Simulation summary

Crystal & Space group & Theory & Result \\
\hline
Al$_{9}$Ni$_{3}$Er & R32 & DFT (r2SCAN) & bulk modulus B 115 GPa \\
SmTe$_{3}$ & Cmcm & r2SCAN+D4 & energy cost of exfoliation per unit area (ΔE$_{exf}$) 19.1 meV/Å^2 \\